DFT results

Crystal & Symmetry & measured & Functional & Remark & Result \\
\hline
tetragonal SrMgIrZn2 & P4/mmm, #123 & - & r²SCAN & - & V/N 23.2 Å³ per atom \\
cubic Dy3SnC & Pm-3m, #221 & - & r²SCAN & - & average Bader volume of Dy 18.3 Å^3; average Bader volume of Sn 43.2 Å^3; average Bader volume of C 17.4 Å^3 \\
rhombohedral YTaN2 & R-3m, #166 & - & r²SCAN & metallic, and in good metals electrons carry most of the heat & κe at 300 K (Wiedemann–Franz, PBEsol) 21 W/m-K; B/G ratio 1.68; longitudinal sound velocity vL 6.68 km/s; shear sound velocity 3.85 km/s; mean acoustic wave velocity 4.28 km/s; θD 554 K; lower limit of lattice thermal conductivity 1.5 W/m-K \\
monoclinic C5H6ClN3O & P2_1/c, #14 & - & r2SCAN+rVV10 & - & mean net atomic charge of C from Bader analysis 0.81 e; mean net atomic charge of H from Bader analysis 0.22 e; mean net atomic charge of O from Bader analysis -1.17 e; mean net atomic charge of N from Bader analysis -1.31 e; mean net atomic charge of Cl from Bader analysis -0.25 e \\
tetragonal Y2Hf2O5S2 & I4/mmm, #139 & - & r²SCAN & - & electron effective mass m* 0.60 mₑ \\
monoclinic C10H6ClNO2 & P2_1/c, #14 & - & r2SCAN+rVV10 & - & mean net atomic charge of C from Bader analysis 0.21 e; mean net atomic charge of H from Bader analysis 0.10 e; mean net atomic charge of O from Bader analysis -0.96 e; mean net atomic charge of N from Bader analysis -0.56 e; mean net atomic charge of Cl from Bader analysis -0.24 e \\
C5H3NI2 & Fmm2 & - & r2SCAN+rVV10 & - & formation energy per atom 0.14 eV/atom \\
monoclinic CuAsP & P2_1/c, #14 & - & r2SCAN shifted to the HSE06 gap & - & static refractive index n(0) 3.78; optical permittivity ε_opt 14.3; refractive index at 589 nm 4.69; long-wavelength birefringence 0.218; birefringence (λ = 589 nm) 0.629; direct-transition absorption onset at α = 1 × 10⁴ cm⁻¹ 1.52 eV \\
monoclinic BaCeTcN4 & P2_1/m, #11 & - & r²SCAN & - & Tc–N nearest-neighbor distance 1.77 Å; Ce–N nearest-neighbor distance 2.43 Å; Ba–N nearest-neighbor distance 2.78 Å \\
Sc6C2AsS3 & C2/m & - & r²SCAN & - & C11 213 GPa; C12 48.5 GPa; C13 64.2 GPa; C22 232 GPa; C23 71.4 GPa; C33 210 GPa \\
trigonal FeAlF6 & P-31c, #163 & - & r2SCAN+U & - & Fe-site Vzz -1.95 ×10²¹ V/m²; EFG asymmetry (Fe) 0.00; Al-site Vzz -0.166 ×10²¹ V/m²; EFG asymmetry (Al) 0.00; Al quadrupolar coupling magnitude 0.590 MHz; position of the highest-frequency peak in the aluminum NQR spectrum 0.177 MHz \\
monoclinic Tl2LaYS4 & P2/m, #10 & - & r2SCAN+rVV10 & - & mh* (⊥ ab plane) 0.25 mₑ; hole effective mass along b 0.61 mₑ; hole effective mass along a 0.61 mₑ \\
monoclinic KAsSe2 & Cc, #9 & - & r2SCAN+rVV10 shifted to the HSE06 gap & - & static refractive index n(0) 2.39; optical permittivity ε_opt 5.71; refractive index at 589 nm 2.65; long-wavelength birefringence 0.203; birefringence (λ = 589 nm) 0.278; direct-transition absorption onset at α = 1 × 10⁴ cm⁻¹ 2.42 eV \\
MnICl3 & P21/c & - & r2SCAN+U+rVV10 & - & magnitude of the Mn spin magnetic moment with spin-orbit coupling 3.93 μB \\
monoclinic Bi2Te3 (bismuth telluride) & C2/m, #12 & Bi2Te3 (R-3m): formation enthalpy -77.4 kJ/mol, or -0.16 eV/atom (298 K) & r2SCAN+rVV10 & - & formation energy per atom -0.20 eV/atom \\
tetragonal Cs3In2Br7 & I4/mmm, #139 & - & r2SCAN+rVV10 & - & mean net atomic charge of Cs from Bader analysis 0.87 e; mean net atomic charge of In from Bader analysis 1.12 e; mean net atomic charge of Br from Bader analysis -0.69 e \\
tetragonal MgIr4Al3 & P4/mmm, #123 & - & r²SCAN & - & resistivity–mean free path product along the worst axis 17.1 ×10⁻¹⁶ Ω m² \\
CaRh2Bi2 & P21/m & - & r²SCAN & - & Ca 3d PDOS at EF (states/eV/Ca atom) 0.27; Rh 4d PDOS at EF (states/eV/Rh atom) 0.73; Bi 6s PDOS at EF (states/eV/Bi atom) 0.057; Bi 6p PDOS at EF (states/eV/Bi atom) 0.46 \\
rhombohedral InGaI2 & R-3m, #166 & - & r2SCAN+rVV10 shifted to the HSE06 gap & - & static refractive index n(0) 2.81; optical permittivity ε_opt 7.87; refractive index at 589 nm 3.31; long-wavelength birefringence 0.028; birefringence (λ = 589 nm) 0.060; direct-transition absorption onset at α = 1 × 10⁴ cm⁻¹ 1.71 eV \\
orthorhombic LaRhSi2 & Pnma, #62 & - & r²SCAN & - & N(EF) 0.44 per eV per atom \\
monoclinic C8H10 & P2_1/c, #14 & - & r2SCAN+rVV10 shifted to the HSE06 gap & - & direct-transition absorption onset at α = 1 × 10⁴ cm⁻¹ 5.27 eV; calculated energy difference ΔE (absorption onset minus band gap) 0.03 eV; direct-transition absorption onset at α = 10 × 10⁴ cm⁻¹ 5.35 eV; direct contribution to the absorption coefficient at 589 nm 0.00 per μm; ideal solar cell efficiency for a 0.5 μm thick absorber with direct absorption only 0.0 % \\
orthorhombic YbIn2Se4 & Cccm, #66 & - & r2SCAN+SOC & - & r²SCAN energy gap with spin-orbit interaction 0.00 eV \\
Ba2CuAl & R3m & - & r2SCAN+rVV10 & - & Ba 5d PDOS at EF (states/eV/Ba atom) 0.65; Cu 3d PDOS at EF (states/eV/Cu atom) 0.075; Al 3p PDOS at EF (states/eV/Al atom) 0.80 \\
orthorhombic V2P (divanadium phosphide) & Pnma, #62 & - & r²SCAN & - & ε2^inter(0.5 eV) 98; ε2^inter(0.75 eV) 61; ε2^inter(1 eV) 46; ε2^inter(1.25 eV) 33; ε2^inter(1.5 eV) 28; ε2^inter(2 eV) 23 \\